Computed values

At the derived from DFT (r2SCAN) level, CuInSeS (I2<sub>1</sub>2<sub>1</sub>2<sub>1</sub>) shows a starting DFT (r2SCAN) gap for G0W0 of 0.24 eV.
According to r2SCAN+rVV10, NaBaI<sub>3</sub> (P2<sub>1</sub>/c) has a formation energy of -1.77 eV atom⁻¹.
At the r2SCAN level, the (10-1) TiTa<sub>2</sub>C<sub>2</sub> surface (C2/c) shows an E<sub>vac</sub> − E<sub>F</sub> of 4.02 eV.
According to r2SCAN, the (010) YCu surface (Cmcm) has a surface energy of 0.98 J/m^2.
According to r2SCAN, LaNiAl<sub>6</sub> (P4/mmm) has a formation energy of -0.46 eV atom⁻¹.
At the r2SCAN+rVV10 level, Mg<sub>3</sub>ZnTe<sub>4</sub> (P-43m) shows a magnetic moment of 0.00 Bohr magnetons per atom.
According to r2SCAN, the (100) Cr23C6-type Fe<sub>23</sub>B<sub>6</sub> surface has a surface energy of 2.71 J/m^2.
According to r2SCAN, CuGeAsSe (R3m) has a cell volume per atom of 21.7 Å³/atom.
According to r2SCAN, the (210) surface of TiIrSi (Pnma) has an E<sub>vac</sub> − E<sub>F</sub> of 4.65 eV.
At the r2SCAN level, the (100) surface of α-TeO2 (P41212) shows a surface energy of 0.46 J/m^2.
At the PBEsol+DMFT at 600 K with a fixed double counting level, Pd<sub>20</sub>Au<sub>3</sub>Ge<sub>6</sub> (Fm-3m) (double counting: fixed, bands: pbesol, kelvin: 600) shows a share of the density of states projected onto magnetic ions at the poorer gap edge in dynamical mean-field theory (0 if there is no gap or a wide band sets it) of 0.00 %.
According to G0W0@r2SCAN (with r2SCAN's spin-orbit coupling added), Cd<sub>2</sub>Si<sub>2</sub>SbP<sub>3</sub> (C2) has a calculated direct QP gap (G₀W₀+SOC) of 1.53 eV and a calculated offset of the smallest direct gap above the band gap in G0W0 with SOC of 0.00 eV.